Relaxed structures from a DFT study of these cases:
- Si on Ga's site with added H near the interface of pseudomorphic Al0.25Ga0.75N on GaN(0001)
- Si on Ga's site near the interface of pseudomorphic Al0.25Ga0.75N on GaN(0001)

They can include metastable forms and reference structures, such as a clean host or a free molecule. Learned potentials proposed many of the starting structures, and made any amorphous part.

A periodic cell (Al20Ga139HN160Si, charge +1, net moment 1 μB), relaxed in r2SCAN:
321
Lattice="12.7344 0 0 0 11.0283 0 0 0 25.7721" pbc="T T T"
N 3.183 1.837 0.67
N 6.365 1.839 0.717
N 9.549 1.837 0.672
N 12.732 1.839 0.715
N 1.588 4.593 0.719
N 4.775 4.593 0.717
N 7.955 4.593 0.716
N 11.143 4.593 0.717
N 3.182 7.352 0.716
N 6.365 7.351 0.671
N 9.55 7.353 0.717
N 12.733 7.35 0.671
N 1.592 10.107 0.716
N 4.773 10.108 0.716
N 7.959 10.107 0.717
N 11.138 10.108 0.716
Ga 1.595 0.923 1.331
Ga 4.768 0.921 1.337
Ga 7.962 0.921 1.336
Ga 11.136 0.921 1.337
Ga 3.183 3.668 1.337
Ga 6.365 3.676 1.348
Ga 9.549 3.67 1.336
Ga 12.731 3.674 1.349
Ga 1.585 6.435 1.337
Ga 4.778 6.435 1.337
Ga 7.952 6.435 1.335
Ga 11.146 6.435 1.337
Ga 3.184 9.188 1.343
Ga 6.365 9.184 1.337
Ga 9.549 9.189 1.348
Ga 12.73 9.183 1.331
N 1.592 0.921 3.293
N 4.77 0.919 3.302
N 7.959 0.919 3.297
N 11.14 0.919 3.302
N 3.183 3.669 3.299
N 6.364 3.676 3.304
N 9.549 3.674 3.297
N 12.731 3.671 3.307
N 1.588 6.434 3.302
N 4.774 6.433 3.299
N 7.955 6.434 3.296
N 11.144 6.433 3.299
N 3.184 9.188 3.3
N 6.365 9.187 3.299
N 9.549 9.19 3.306
N 12.73 9.186 3.293
Ga 0.001 1.833 3.931
Ga 3.179 1.834 3.935
Ga 6.366 1.838 3.927
Ga 9.548 1.839 3.93
Ga 1.591 4.591 3.923
Ga 4.772 4.594 3.929
Ga 7.958 4.595 3.927
Ga 11.14 4.594 3.929
Ga 9.548 7.349 3.928
Ga 3.183 7.352 3.927
Ga 6.366 7.35 3.931
Ga 12.731 7.353 3.931
Ga 1.589 10.109 3.904
Ga 4.775 10.108 3.927
Ga 7.956 10.109 3.929
Ga 11.141 10.108 3.927
N 0.008 1.826 5.903
N 3.172 1.826 5.905
N 6.365 1.839 5.887
N 9.55 1.839 5.889
N 1.59 4.588 5.882
N 4.768 4.595 5.892
N 7.957 4.595 5.887
N 11.146 4.594 5.892
N 6.364 7.35 5.891
N 9.55 7.349 5.889
N 0 7.362 5.9
N 3.18 7.362 5.898
N 1.59 10.108 5.862
N 4.769 10.107 5.896
N 7.957 10.108 5.891
N 11.146 10.107 5.897
Ga 1.589 0.893 6.519
Ga 4.779 0.92 6.518
Ga 7.957 0.92 6.519
Ga 11.136 0.92 6.518
Ga 0.001 3.67 6.519
Ga 3.179 3.671 6.519
Ga 6.365 3.678 6.52
Ga 9.549 3.679 6.52
Ga 1.59 6.423 6.505
Ga 4.772 6.434 6.519
Ga 7.957 6.431 6.52
Ga 11.142 6.434 6.519
Ga 0.011 9.202 6.5
Ga 3.169 9.202 6.499
Ga 6.365 9.187 6.518
Ga 9.549 9.186 6.518
N 1.59 0.749 8.532
N 4.778 0.921 8.474
N 7.957 0.92 8.476
N 11.136 0.921 8.474
N 0.01 3.642 8.48
N 3.17 3.642 8.478
N 6.361 3.685 8.479
N 9.553 3.685 8.477
N 1.59 6.401 8.454
N 4.752 6.449 8.479
N 7.957 6.439 8.477
N 11.162 6.449 8.479
N 6.346 9.191 8.478
N 9.568 9.19 8.48
N 0.109 9.283 8.502
N 3.071 9.283 8.504
Ga 3.189 1.81 9.12
Ga 6.37 1.845 9.115
Ga 9.544 1.847 9.113
Ga 12.725 1.809 9.123
Ga 1.591 4.574 9.117
Ga 4.762 4.593 9.114
Ga 7.958 4.601 9.116
Ga 11.15 4.593 9.114
Ga 9.552 7.349 9.118
Ga 0.024 7.352 9.115
Ga 3.155 7.351 9.118
Ga 6.362 7.35 9.116
Si 1.589 10.083 9.119
Ga 4.775 10.13 9.118
Ga 7.956 10.111 9.113
Ga 11.142 10.13 9.118
H 1.589 8.274 9.959
N 1.588 10.134 10.922
N 3.184 1.837 11.062
N 6.366 1.835 11.068
N 9.548 1.838 11.062
N 12.73 1.834 11.067
N 1.592 4.594 11.069
N 4.771 4.594 11.066
N 7.96 4.596 11.069
N 11.139 4.594 11.066
N 3.194 7.342 11.083
N 9.547 7.349 11.069
N 12.72 7.345 11.078
N 6.367 7.352 11.064
N 4.775 10.113 11.064
N 7.955 10.11 11.065
N 11.144 10.113 11.065
Ga 1.592 0.944 11.7
Ga 4.779 0.924 11.716
Ga 7.959 0.919 11.712
Ga 11.132 0.924 11.716
Ga 3.184 3.678 11.714
Ga 6.367 3.675 11.701
Ga 9.546 3.673 11.712
Ga 12.73 3.679 11.703
Ga 1.588 6.423 11.726
Ga 4.791 6.424 11.72
Ga 7.955 6.432 11.714
Ga 11.126 6.424 11.72
Ga 3.196 9.19 11.69
Ga 6.369 9.186 11.712
Ga 9.545 9.187 11.701
Ga 12.718 9.188 11.701
N 1.621 0.928 13.647
N 6.364 3.676 13.644
N 12.733 3.674 13.643
N 0.007 9.161 13.646
N 3.171 9.197 13.622
N 9.55 9.19 13.642
N 4.743 0.937 13.666
N 7.988 0.936 13.666
N 11.109 0.937 13.666
N 3.181 3.638 13.666
N 9.549 3.64 13.667
N 1.559 6.449 13.671
N 4.805 6.45 13.671
N 7.926 6.451 13.669
N 11.171 6.45 13.671
N 6.363 9.154 13.666
Al 3.183 1.836 14.273
Ga 6.367 1.839 14.291
Al 9.547 1.839 14.278
Ga 12.731 1.837 14.287
Ga 1.589 4.591 14.294
Ga 4.774 4.593 14.293
Ga 7.956 4.595 14.291
Ga 11.14 4.593 14.293
Ga 3.182 7.354 14.286
Al 6.367 7.352 14.279
Ga 9.547 7.352 14.293
Al 12.732 7.353 14.272
Ga 1.59 10.111 14.295
Ga 4.773 10.11 14.286
Ga 7.957 10.11 14.29
Ga 11.14 10.11 14.287
N 3.179 1.836 16.162
N 9.549 1.837 16.167
N 0 1.872 16.238
N 6.364 1.873 16.242
N 1.559 4.577 16.243
N 4.803 4.577 16.243
N 7.926 4.577 16.243
N 11.172 4.577 16.243
N 3.182 7.391 16.236
N 6.365 7.352 16.168
N 9.549 7.388 16.243
N 12.732 7.356 16.161
N 1.621 10.091 16.239
N 4.74 10.09 16.236
N 7.988 10.091 16.241
N 11.111 10.09 16.237
Ga 4.766 0.922 16.85
Al 6.365 3.676 16.848
Al 12.732 3.675 16.847
Ga 1.583 6.438 16.849
Al 3.182 9.19 16.848
Al 9.549 9.19 16.846
Ga 1.596 0.923 16.854
Ga 7.963 0.922 16.852
Ga 11.134 0.922 16.85
Ga 3.181 3.667 16.852
Ga 9.548 3.668 16.853
Ga 4.779 6.437 16.851
Ga 7.95 6.436 16.853
Ga 11.147 6.437 16.851
Ga 6.365 9.183 16.851
Ga 12.732 9.183 16.853
N 6.365 3.676 18.737
N 12.732 3.675 18.735
N 3.181 9.19 18.735
N 9.549 9.19 18.735
N 1.623 0.937 18.805
N 4.739 0.937 18.803
N 7.99 0.938 18.805
N 11.108 0.937 18.803
N 3.181 3.637 18.805
N 9.549 3.638 18.806
N 1.557 6.452 18.802
N 4.805 6.452 18.804
N 7.924 6.452 18.806
N 11.174 6.452 18.804
N 6.364 9.152 18.804
N 12.732 9.152 18.805
Al 3.182 1.837 19.412
Ga 6.365 1.844 19.413
Al 9.549 1.837 19.411
Ga 12.732 1.844 19.414
Ga 1.584 4.591 19.412
Ga 4.779 4.591 19.413
Ga 7.951 4.591 19.414
Ga 11.146 4.591 19.413
Ga 3.181 7.358 19.413
Al 6.365 7.352 19.411
Ga 9.549 7.359 19.413
Al 12.733 7.352 19.412
Ga 1.596 10.105 19.415
Ga 4.767 10.105 19.413
Ga 7.963 10.105 19.413
Ga 11.134 10.105 19.414
N 3.182 1.837 21.3
N 9.549 1.837 21.3
N 6.365 7.352 21.299
N 12.733 7.352 21.3
N 6.365 1.875 21.369
N 12.732 1.875 21.37
N 1.557 4.575 21.369
N 4.806 4.576 21.369
N 7.924 4.575 21.37
N 11.174 4.576 21.369
N 3.181 7.39 21.37
N 9.549 7.39 21.369
N 1.623 10.09 21.37
N 4.74 10.089 21.37
N 7.99 10.09 21.369
N 11.108 10.089 21.37
Ga 1.596 0.922 21.975
Ga 4.767 0.922 21.974
Ga 7.963 0.922 21.974
Ga 11.134 0.922 21.974
Ga 3.181 3.668 21.974
Al 6.365 3.675 21.975
Ga 9.549 3.668 21.974
Al 12.732 3.676 21.975
Ga 1.583 6.436 21.974
Ga 4.78 6.436 21.974
Ga 7.95 6.436 21.974
Ga 11.147 6.436 21.974
Al 3.182 9.189 21.976
Ga 6.365 9.182 21.974
Al 9.548 9.189 21.975
Ga 12.732 9.182 21.975
N 1.625 0.938 23.932
N 4.739 0.938 23.932
N 7.992 0.938 23.932
N 11.105 0.938 23.932
N 3.181 3.635 23.932
N 9.549 3.635 23.932
N 6.365 3.675 23.869
N 12.732 3.676 23.869
N 1.555 6.452 23.932
N 4.808 6.452 23.932
N 7.922 6.453 23.932
N 11.175 6.452 23.932
N 6.365 9.149 23.932
N 12.732 9.149 23.933
N 3.182 9.189 23.869
N 9.548 9.189 23.869
Al 3.182 1.837 24.541
Ga 6.365 1.841 24.533
Al 9.549 1.837 24.542
Ga 12.732 1.842 24.531
Ga 1.586 4.592 24.534
Ga 4.777 4.592 24.532
Ga 7.953 4.592 24.532
Ga 11.144 4.592 24.532
Ga 3.182 7.355 24.532
Al 6.365 7.351 24.542
Ga 9.549 7.356 24.532
Al 12.732 7.351 24.541
Ga 1.593 10.106 24.532
Ga 4.77 10.107 24.532
Ga 7.961 10.106 24.532
Ga 11.136 10.107 24.532

A periodic cell (Al20Ga139HN160Si, charge +2), relaxed in r2SCAN:
321
Lattice="12.7344 0 0 0 11.0283 0 0 0 25.7721" pbc="T T T"
N -0.001 1.843 0.711
N 3.187 1.841 0.667
N 6.367 1.843 0.715
N 9.55 1.84 0.668
N 1.592 4.599 0.724
N 4.779 4.596 0.713
N 7.956 4.596 0.711
N 11.144 4.6 0.721
N 0.001 7.354 0.68
N 3.183 7.354 0.72
N 6.367 7.357 0.668
N 9.553 7.355 0.721
N 1.592 10.111 0.722
N 4.777 10.113 0.712
N 7.959 10.112 0.713
N 11.143 10.111 0.721
Ga 1.598 0.931 1.319
Ga 4.772 0.924 1.33
Ga 7.963 0.925 1.328
Ga 11.137 0.929 1.325
Ga -0.001 3.676 1.335
Ga 3.189 3.671 1.325
Ga 6.368 3.678 1.34
Ga 9.546 3.672 1.324
Ga 1.587 6.44 1.336
Ga 4.784 6.436 1.325
Ga 7.951 6.436 1.323
Ga 11.149 6.439 1.335
Ga 3.19 9.194 1.329
Ga 6.367 9.188 1.328
Ga 9.546 9.195 1.335
Ga 12.733 9.186 1.331
N 1.596 0.933 3.285
N 4.774 0.922 3.298
N 7.96 0.924 3.292
N 11.141 0.93 3.293
N 0 3.672 3.297
N 3.191 3.673 3.29
N 6.367 3.68 3.301
N 9.546 3.677 3.288
N 1.589 6.441 3.323
N 4.781 6.435 3.29
N 7.954 6.435 3.286
N 11.15 6.441 3.32
N -0.001 9.19 3.316
N 3.193 9.196 3.29
N 6.366 9.192 3.296
N 9.546 9.198 3.296
Ga 0.003 1.836 3.919
Ga 3.188 1.84 3.923
Ga 6.369 1.843 3.92
Ga 9.545 1.844 3.919
Ga 1.597 4.58 3.898
Ga 4.778 4.598 3.92
Ga 7.958 4.599 3.918
Ga 11.14 4.583 3.903
Ga 0.001 7.359 3.931
Ga 3.202 7.364 3.902
Ga 6.369 7.356 3.921
Ga 9.535 7.361 3.901
Ga 1.608 10.125 3.876
Ga 4.781 10.115 3.921
Ga 7.953 10.117 3.92
Ga 11.128 10.124 3.9
N 1.619 10.135 5.84
N 0.01 1.831 5.897
N 3.184 1.834 5.897
N 6.367 1.843 5.883
N 9.545 1.843 5.882
N 1.599 4.569 5.862
N 4.773 4.602 5.887
N 7.959 4.602 5.883
N 11.143 4.573 5.869
N 3.211 7.378 5.875
N 6.368 7.358 5.884
N 9.528 7.365 5.864
N 4.771 10.11 5.897
N 7.956 10.113 5.886
N 11.127 10.131 5.874
N 0.006 7.372 6.014
Ga 1.681 6.384 6.43
Ga 11.063 6.393 6.44
Ga 0.015 9.304 6.408
Ga 1.603 0.919 6.508
Ga 4.786 0.923 6.514
Ga 7.954 0.923 6.515
Ga 11.13 0.941 6.513
Ga 0.003 3.671 6.511
Ga 3.196 3.667 6.516
Ga 6.368 3.681 6.516
Ga 9.538 3.673 6.517
Ga 4.792 6.437 6.516
Ga 7.947 6.435 6.517
Ga 3.178 9.209 6.502
Ga 6.367 9.192 6.515
Ga 9.541 9.196 6.511
N 1.633 6.411 8.421
N 11.137 6.441 8.433
Ga 0.032 7.393 8.373
N 1.593 0.765 8.522
N 4.776 0.921 8.471
N 7.959 0.923 8.472
N 11.142 0.924 8.469
N 0.013 3.656 8.474
N 3.169 3.655 8.475
N 6.363 3.688 8.475
N 9.559 3.691 8.474
N 7.964 6.444 8.475
N 4.755 6.456 8.476
N 6.346 9.194 8.475
N 9.575 9.193 8.473
N 0.131 9.312 8.468
N 3.046 9.266 8.52
Ga 3.198 1.822 9.121
Ga 6.371 1.847 9.115
Ga 9.544 1.849 9.113
Ga 12.724 1.819 9.122
Ga 1.591 4.582 9.121
Ga 4.767 4.598 9.114
Ga 7.959 4.604 9.117
Ga 11.155 4.592 9.119
Ga 3.171 7.36 9.127
Ga 6.366 7.355 9.117
Ga 9.55 7.36 9.124
Si 1.599 10.115 9.106
Ga 4.774 10.131 9.122
Ga 7.955 10.116 9.113
Ga 11.139 10.135 9.12
H 12.677 7.188 10.292
N 1.582 10.103 10.893
N -0.001 1.833 11.063
N 3.183 1.831 11.057
N 6.366 1.835 11.065
N 9.55 1.837 11.059
N 1.594 4.596 11.067
N 4.768 4.596 11.064
N 7.96 4.597 11.068
N 11.141 4.599 11.068
N 3.174 7.347 11.065
N 9.554 7.345 11.071
N 6.364 7.353 11.061
N 4.771 10.109 11.062
N 7.958 10.107 11.063
N 11.148 10.11 11.059
N 12.729 7.33 11.289
Ga 1.593 0.93 11.694
Ga 4.78 0.92 11.719
Ga 7.958 0.919 11.715
Ga 11.132 0.927 11.72
Ga 3.188 3.668 11.718
Ga 6.366 3.676 11.704
Ga 9.543 3.668 11.717
Ga 12.732 3.677 11.714
Ga 4.784 6.43 11.717
Ga 7.948 6.431 11.719
Ga 3.189 9.185 11.686
Ga 6.369 9.186 11.716
Ga 9.545 9.187 11.71
Ga 12.727 9.228 11.722
Ga 1.642 6.394 11.78
Ga 11.077 6.394 11.794
N 1.621 0.921 13.638
N -0.001 3.673 13.648
N 6.364 3.676 13.643
N 3.169 9.193 13.618
N 9.552 9.187 13.646
N 4.744 0.934 13.664
N 7.988 0.935 13.665
N 11.11 0.934 13.665
N 3.18 3.635 13.666
N 9.55 3.638 13.668
N 1.569 6.441 13.703
N 11.16 6.442 13.714
N 4.802 6.452 13.666
N 7.925 6.451 13.669
N 0.009 9.161 13.655
N 6.363 9.153 13.665
Ga -0.001 1.832 14.292
Al 3.183 1.832 14.275
Ga 6.367 1.839 14.295
Al 9.546 1.836 14.283
Ga 1.592 4.58 14.316
Ga 4.774 4.592 14.297
Ga 7.955 4.593 14.298
Ga 11.138 4.579 14.319
Al -0.001 7.35 14.293
Ga 3.19 7.356 14.306
Al 6.364 7.351 14.283
Ga 9.536 7.354 14.318
Ga 1.594 10.109 14.307
Ga 4.772 10.108 14.289
Ga 7.956 10.11 14.296
Ga 11.139 10.11 14.3
N 3.179 1.834 16.162
N 9.55 1.836 16.169
N 0.002 1.87 16.239
N 6.365 1.872 16.242
N 4.803 4.576 16.244
N 7.927 4.576 16.245
N -0.001 7.355 16.174
N 3.184 7.392 16.248
N 6.365 7.351 16.169
N 1.622 10.091 16.245
N 4.74 10.088 16.236
N 7.988 10.09 16.243
N 11.112 10.089 16.244
N 1.559 4.573 16.255
N 11.173 4.572 16.259
N 9.546 7.388 16.258
Ga 1.597 0.923 16.861
Ga 4.766 0.921 16.853
Ga 7.963 0.922 16.857
Ga 11.135 0.922 16.858
Al -0.001 3.671 16.86
Ga 3.184 3.664 16.86
Al 6.365 3.675 16.852
Ga 9.546 3.665 16.863
Ga 1.585 6.437 16.861
Ga 4.782 6.436 16.86
Ga 7.947 6.435 16.863
Ga 11.147 6.436 16.863
Al 3.184 9.191 16.858
Ga 6.364 9.182 16.855
Al 9.548 9.191 16.857
Ga 12.732 9.183 16.864
N -0.001 3.673 18.745
N 6.365 3.676 18.738
N 3.182 9.191 18.742
N 9.55 9.191 18.742
N 1.623 0.937 18.81
N 4.74 0.937 18.804
N 7.991 0.938 18.807
N 11.109 0.938 18.808
N 3.183 3.636 18.809
N 9.548 3.637 18.812
N 1.558 6.452 18.81
N 4.806 6.452 18.809
N 7.924 6.452 18.812
N 11.175 6.452 18.812
N -0.001 9.153 18.812
N 6.365 9.152 18.807
Ga -0.001 1.843 19.421
Al 3.183 1.837 19.416
Ga 6.365 1.845 19.414
Al 9.549 1.837 19.416
Ga 1.586 4.591 19.419
Ga 4.78 4.591 19.417
Ga 7.951 4.591 19.419
Ga 11.147 4.591 19.419
Al -0.001 7.352 19.419
Ga 3.183 7.359 19.419
Al 6.365 7.353 19.416
Ga 9.549 7.359 19.419
Ga 1.597 10.106 19.421
Ga 4.769 10.106 19.418
Ga 7.963 10.106 19.417
Ga 11.135 10.106 19.42
N 3.183 1.839 21.303
N 9.55 1.838 21.303
N 0 7.353 21.306
N 6.366 7.353 21.303
N -0.001 1.876 21.376
N 6.366 1.877 21.37
N 1.558 4.577 21.374
N 4.807 4.577 21.373
N 7.925 4.577 21.374
N 11.175 4.577 21.375
N 3.183 7.391 21.375
N 9.551 7.391 21.375
N 1.624 10.091 21.376
N 4.741 10.091 21.373
N 7.991 10.091 21.373
N 11.11 10.091 21.375
Ga 1.598 0.923 21.976
Ga 4.769 0.924 21.973
Ga 7.964 0.924 21.974
Ga 11.135 0.923 21.976
Al -0.001 3.678 21.978
Ga 3.183 3.67 21.975
Al 6.366 3.676 21.974
Ga 9.55 3.669 21.975
Ga 1.585 6.438 21.977
Ga 4.781 6.438 21.975
Ga 7.952 6.438 21.975
Ga 11.148 6.438 21.977
Ga -0.001 9.183 21.978
Al 3.183 9.191 21.978
Ga 6.366 9.184 21.974
Al 9.55 9.191 21.977
N 1.627 0.94 23.935
N 4.741 0.941 23.931
N 7.993 0.941 23.932
N 11.107 0.94 23.934
N 3.182 3.639 23.934
N 9.551 3.638 23.934
N 0 3.68 23.874
N 6.367 3.677 23.868
N 1.556 6.455 23.937
N 4.809 6.455 23.934
N 7.925 6.456 23.934
N 11.178 6.456 23.937
N -0.001 9.151 23.938
N 3.183 9.191 23.874
N 6.367 9.152 23.931
N 9.551 9.192 23.873
Ga -0.001 1.844 24.524
Al 3.185 1.84 24.536
Ga 6.367 1.844 24.528
Al 9.55 1.84 24.537
Ga 1.589 4.596 24.532
Ga 4.78 4.594 24.526
Ga 7.954 4.594 24.526
Ga 11.145 4.596 24.53
Al 0 7.353 24.542
Ga 3.183 7.356 24.53
Al 6.367 7.355 24.536
Ga 9.551 7.357 24.53
Ga 1.594 10.109 24.53
Ga 4.774 10.111 24.526
Ga 7.961 10.11 24.526
Ga 11.139 10.109 24.53

A periodic cell (Al20Ga139HN160Si, charge +1, net moment 1 μB), relaxed in r2SCAN:
321
Lattice="12.7344 0 0 0 11.0283 0 0 0 25.7721" pbc="T T T"
N 3.182 1.84 0.659
N 6.366 1.841 0.708
N 9.549 1.84 0.664
N 12.729 1.841 0.706
N 1.586 4.598 0.716
N 4.775 4.598 0.714
N 7.957 4.595 0.706
N 11.14 4.596 0.707
N 3.18 7.355 0.718
N 6.362 7.353 0.668
N 9.549 7.358 0.707
N 12.733 7.351 0.667
N 1.592 10.11 0.714
N 4.77 10.111 0.714
N 7.96 10.111 0.707
N 11.135 10.112 0.706
Ga 1.593 0.93 1.318
Ga 4.768 0.928 1.324
Ga 7.963 0.924 1.327
Ga 11.133 0.924 1.329
Ga 3.181 3.669 1.322
Ga 6.369 3.677 1.335
Ga 9.548 3.671 1.328
Ga 12.726 3.676 1.336
Ga 1.584 6.439 1.334
Ga 4.777 6.439 1.333
Ga 7.954 6.436 1.322
Ga 11.141 6.436 1.324
Ga 3.182 9.191 1.341
Ga 6.368 9.188 1.321
Ga 9.548 9.193 1.34
Ga 12.726 9.187 1.316
N 1.589 0.932 3.279
N 4.771 0.929 3.287
N 7.96 0.923 3.288
N 11.137 0.922 3.293
N 3.181 3.669 3.283
N 6.369 3.678 3.29
N 9.548 3.677 3.288
N 12.725 3.675 3.293
N 1.588 6.44 3.313
N 4.77 6.439 3.31
N 7.958 6.434 3.281
N 11.138 6.434 3.285
N 3.182 9.192 3.313
N 6.37 9.195 3.282
N 9.549 9.193 3.298
N 12.723 9.193 3.276
Ga 3.179 1.837 3.923
Ga 6.37 1.842 3.916
Ga 9.547 1.843 3.924
Ga 12.728 1.839 3.92
Ga 1.587 4.581 3.899
Ga 4.774 4.583 3.902
Ga 7.959 4.599 3.919
Ga 11.136 4.598 3.92
Ga 3.18 7.357 3.928
Ga 6.379 7.361 3.905
Ga 9.547 7.354 3.918
Ga 12.715 7.364 3.906
Ga 1.572 10.123 3.876
Ga 4.788 10.122 3.9
Ga 7.96 10.115 3.92
Ga 11.137 10.114 3.922
N 1.562 10.133 5.836
N 3.171 1.831 5.896
N 6.37 1.843 5.878
N 9.548 1.843 5.883
N 12.731 1.833 5.892
N 1.583 4.57 5.859
N 4.772 4.573 5.864
N 7.957 4.601 5.88
N 11.142 4.601 5.885
N 6.387 7.364 5.862
N 9.547 7.357 5.879
N 12.706 7.377 5.874
N 4.789 10.13 5.87
N 7.959 10.113 5.884
N 11.146 10.11 5.895
N 3.175 7.371 5.99
Ga 1.509 6.388 6.432
Ga 4.845 6.396 6.441
Ga 3.166 9.296 6.41
Ga 1.579 0.917 6.508
Ga 4.785 0.939 6.513
Ga 7.96 0.922 6.516
Ga 11.131 0.923 6.515
Ga 3.178 3.672 6.512
Ga 6.376 3.673 6.517
Ga 9.547 3.681 6.517
Ga 12.721 3.668 6.516
Ga 7.968 6.434 6.518
Ga 11.125 6.437 6.517
Ga 0.004 9.208 6.504
Ga 6.373 9.195 6.511
Ga 9.548 9.191 6.516
N 1.548 6.41 8.421
N 4.783 6.438 8.431
Ga 3.152 7.395 8.414
N 1.586 0.767 8.523
N 4.776 0.925 8.47
N 7.956 0.922 8.473
N 11.139 0.92 8.472
N 0.012 3.653 8.478
N 3.168 3.656 8.473
N 6.358 3.689 8.477
N 9.553 3.687 8.474
N 7.954 6.443 8.476
N 11.16 6.455 8.477
N 6.342 9.192 8.471
N 9.571 9.193 8.478
N 0.135 9.267 8.519
N 3.049 9.318 8.47
Ga 3.191 1.82 9.12
Ga 6.372 1.847 9.115
Ga 9.544 1.847 9.113
Ga 12.718 1.821 9.123
Ga 1.592 4.582 9.122
Ga 4.76 4.591 9.118
Ga 7.959 4.603 9.117
Ga 11.147 4.598 9.115
Ga 0.011 7.36 9.125
Ga 6.367 7.36 9.121
Ga 9.551 7.353 9.12
Si 1.58 10.117 9.105
Ga 4.779 10.135 9.12
Ga 7.959 10.115 9.113
Ga 11.145 10.13 9.123
H 3.224 7.158 10.317
N 1.595 10.102 10.895
N 3.182 1.835 11.062
N 6.366 1.833 11.068
N 9.549 1.836 11.063
N 12.731 1.827 11.067
N 1.591 4.595 11.072
N 4.769 4.597 11.072
N 7.959 4.596 11.071
N 11.142 4.595 11.068
N 0.006 7.349 11.065
N 6.361 7.347 11.07
N 9.551 7.349 11.07
N 4.772 10.108 11.062
N 7.952 10.106 11.066
N 11.148 10.108 11.066
N 3.184 7.322 11.314
Ga 1.591 0.928 11.694
Ga 4.78 0.925 11.72
Ga 7.96 0.917 11.715
Ga 11.131 0.919 11.719
Ga 3.182 3.674 11.725
Ga 6.372 3.669 11.706
Ga 9.548 3.673 11.715
Ga 12.726 3.668 11.707
Ga 7.964 6.431 11.72
Ga 11.133 6.429 11.718
Ga 3.188 9.228 11.709
Ga 6.37 9.184 11.721
Ga 9.546 9.187 11.705
Ga 12.726 9.182 11.698
Ga 1.531 6.39 11.787
Ga 4.844 6.391 11.796
N 1.622 0.92 13.643
N 0 3.669 13.647
N 6.365 3.672 13.649
N 0.011 9.155 13.646
N 3.171 9.196 13.636
N 9.551 9.188 13.645
N 4.744 0.933 13.669
N 7.989 0.934 13.669
N 11.109 0.933 13.669
N 3.181 3.635 13.676
N 9.55 3.639 13.671
N 1.548 6.439 13.713
N 4.818 6.44 13.722
N 7.928 6.45 13.674
N 11.175 6.45 13.671
N 6.363 9.149 13.674
Al 3.182 1.829 14.276
Ga 6.369 1.835 14.296
Al 9.548 1.837 14.281
Ga 12.732 1.831 14.289
Ga 1.587 4.578 14.316
Ga 4.777 4.577 14.318
Ga 7.958 4.592 14.297
Ga 11.141 4.591 14.296
Ga 3.181 7.351 14.305
Al 6.378 7.352 14.304
Ga 9.55 7.351 14.297
Al 12.725 7.353 14.293
Ga 1.587 10.108 14.305
Ga 4.774 10.108 14.298
Ga 7.959 10.108 14.295
Ga 11.141 10.107 14.289
N 3.178 1.832 16.165
N 9.55 1.836 16.169
N 0.001 1.87 16.24
N 6.365 1.871 16.246
N 7.926 4.575 16.248
N 11.173 4.575 16.246
N 3.182 7.389 16.25
N 6.37 7.352 16.186
N 9.55 7.386 16.247
N 12.729 7.356 16.177
N 1.62 10.089 16.247
N 4.741 10.088 16.245
N 7.989 10.089 16.245
N 11.112 10.088 16.239
N 1.559 4.572 16.259
N 4.803 4.57 16.261
Al 9.55 9.188 16.849
Ga 1.596 0.921 16.859
Ga 4.766 0.92 16.855
Ga 7.964 0.921 16.855
Ga 11.134 0.92 16.851
Ga 3.181 3.661 16.863
Al 6.368 3.672 16.857
Ga 9.549 3.667 16.855
Al 12.73 3.671 16.853
Ga 1.582 6.436 16.858
Ga 4.781 6.435 16.86
Ga 7.954 6.433 16.861
Ga 11.146 6.435 16.858
Al 3.182 9.189 16.856
Ga 6.367 9.184 16.86
Ga 12.73 9.183 16.862
N 6.366 3.674 18.743
N 12.731 3.673 18.74
N 3.181 9.189 18.742
N 9.55 9.189 18.737
N 1.623 0.937 18.809
N 4.739 0.937 18.807
N 7.99 0.937 18.807
N 11.108 0.936 18.804
N 3.181 3.634 18.813
N 9.549 3.637 18.807
N 1.557 6.451 18.809
N 4.806 6.451 18.811
N 7.925 6.45 18.812
N 11.174 6.451 18.809
N 6.365 9.152 18.811
N 12.732 9.152 18.811
Al 3.182 1.836 19.416
Ga 6.365 1.843 19.415
Al 9.549 1.837 19.41
Ga 12.731 1.843 19.415
Ga 1.583 4.59 19.415
Ga 4.78 4.59 19.416
Ga 7.952 4.59 19.416
Ga 11.146 4.59 19.415
Ga 3.181 7.357 19.417
Al 6.365 7.351 19.414
Ga 9.55 7.358 19.415
Al 12.732 7.351 19.415
Ga 1.596 10.105 19.418
Ga 4.768 10.105 19.417
Ga 7.964 10.105 19.414
Ga 11.134 10.105 19.415
N 3.181 1.837 21.303
N 9.549 1.838 21.297
N 6.365 7.352 21.301
N 12.733 7.352 21.302
N 6.365 1.875 21.37
N 12.732 1.876 21.37
N 1.556 4.576 21.371
N 4.806 4.576 21.371
N 7.924 4.575 21.371
N 11.173 4.576 21.37
N 3.181 7.39 21.372
N 9.549 7.39 21.37
N 1.623 10.09 21.372
N 4.74 10.089 21.372
N 7.99 10.09 21.369
N 11.108 10.09 21.37
Ga 1.595 0.922 21.973
Ga 4.767 0.922 21.973
Ga 7.964 0.923 21.971
Ga 11.133 0.923 21.971
Ga 3.181 3.669 21.973
Al 6.364 3.676 21.973
Ga 9.549 3.667 21.971
Al 12.732 3.676 21.973
Ga 1.583 6.437 21.974
Ga 4.78 6.437 21.974
Ga 7.95 6.437 21.972
Ga 11.147 6.437 21.972
Al 3.181 9.19 21.975
Ga 6.365 9.182 21.973
Al 9.548 9.19 21.972
Ga 12.732 9.182 21.974
N 1.623 0.939 23.93
N 4.739 0.939 23.929
N 7.992 0.94 23.927
N 11.104 0.94 23.926
N 3.181 3.638 23.931
N 9.548 3.636 23.927
N 6.364 3.677 23.866
N 12.732 3.678 23.866
N 1.555 6.454 23.931
N 4.807 6.455 23.931
N 7.921 6.455 23.929
N 11.175 6.454 23.929
N 3.181 9.19 23.869
N 6.364 9.151 23.931
N 9.548 9.191 23.863
N 12.732 9.15 23.931
Al 3.182 1.839 24.532
Ga 6.366 1.843 24.525
Al 9.548 1.839 24.535
Ga 12.73 1.843 24.524
Ga 1.585 4.595 24.529
Ga 4.777 4.595 24.528
Ga 7.954 4.593 24.524
Ga 11.143 4.594 24.524
Ga 3.181 7.356 24.529
Al 6.364 7.353 24.537
Ga 9.548 7.358 24.524
Al 12.732 7.352 24.537
Ga 1.593 10.108 24.527
Ga 4.769 10.108 24.528
Ga 7.961 10.109 24.525
Ga 11.134 10.109 24.524
